First-principles data

Formula, Case, Method, Remark, Formal-charge ionic polarization [μC cm⁻²]
8-formula-unit SrHfO3 perovskite supercell with 4 Ca substituted for Sr, "one quasi-random atomic arrangement, vanishing stress tensor, symmetry Pm, pseudo-cubic axes a, b, c from shortest to longest", DFT (PBEsol), "not checked against measurements; the perovskite cell's tilts and polarity may come from its cation order; the cell is polar, so this may be a frozen ferroelectric's response; includes local shifts around the defects", 1.8
perovskite SrTiO3 with 2 Y for Sr and 1 Sr vacancy in 8 formula units, "lowest arrangement found, stress-free, space group Pmm2, pseudocubic axes a ≤ b ≤ c", DFT-LDA, "not checked against measurements; the cell is polar, so this may be a frozen ferroelectric's response; omits the quantum motion that keeps real SrTiO3 non-polar; includes local shifts around the defects", 37.8
rutile-structured TiO2, "(100) film strained 50% of the way to the lattice of RhO2, space group Pnn2, the ideal rutile cell's axes", DFT (PBEsol), "not checked against measurements; functionals disagree on whether it's polar; the cell is polar, so this may be a frozen ferroelectric's response; undoped rutile TiO2 comes out much too soft", 21.6
"Al-substituted rutile TiO2 (8-f.u. supercell, 2 Al_Ti, 1 oxygen vacancy)", "min-energy config. found, (110) film, 50% of full strain to MoO2 lattice, SG Cm, ideal rutile axes, a ≤ b", DFT-LDA, "not checked against measurements; the cell is polar, so this may be a frozen ferroelectric's response; undoped rutile TiO2 comes out much too soft; includes local shifts around the defects", 7.6
rutile-based superlattice of TiO2 and SnO2 layered parallel to the (101) plane, "layers alternately 1 and 1 cation planes thick, stress-free, space group Pc, axes in the ideal rutile setting", DFT-LDA, "not checked against measurements; the cell is polar, so this may be a frozen ferroelectric's response; undoped rutile TiO2 comes out much too soft", 10.5
perovskite SrTiO3 with 5 Ca for Sr in 8 formula units, "one quasi-random cell, stress-free, space group Pm, pseudocubic axes a ≤ b ≤ c", DFT-LDA, "not checked against measurements; the perovskite cell's tilts and polarity may come from its cation order; the cell is polar, so this may be a frozen ferroelectric's response; omits the quantum motion that keeps real SrTiO3 non-polar; includes local shifts around the defects", 10.0
perovskite BaTiO3 with 7 Ca for Ba in 8 formula units, "one quasi-random cell, stress-free, space group Pm, pseudocubic axes a ≤ b ≤ c", DFT-LDA, "not checked against measurements; the cell is polar, so this may be a frozen ferroelectric's response; includes local shifts around the defects", 31.1
8-formula-unit SrTiO3 perovskite supercell with 3 Ba substituted for Sr, "single SQS, zero stress, space group Cm, pseudocubic a ≤ b ≤ c", DFT (PBEsol), "not checked against measurements; the cell is polar, so this may be a frozen ferroelectric's response; omits the quantum motion that keeps real SrTiO3 non-polar; includes local shifts around the defects", 17.6